Calculated properties

| Compound | Symmetry | Case | Method | Remark | Result |
|---|---|---|---|---|---|
| Zr3Si2Ge | C2/c, no. 15 | - | PET-OMAD-S (machine-learned potential) | - | enthalpy of formation -0.98 eV per atom |
| Sc4PdGa3 | Pmm2, no. 25 | point defect Nb(Sc) (next to 7 Ga), site fraction 1/16 | r2SCAN+SOC | doubtful: it includes the strain energy of another functional's geometry | substitution energy 1.03 eV |
| InAl3As3Sb | P3m1, no. 156 | - | GGA-PBEsol | - | aggregate shear-wave velocity V_S 2.677 km/s; Debye temperature from elastic wave velocities 301.3 K |
| NbCo7 | Fm-3m | neutral Co-on-Nb antisite, 32-atom cell, Nb-rich | GGA-PBEsol | - | E_f 0.19 eV |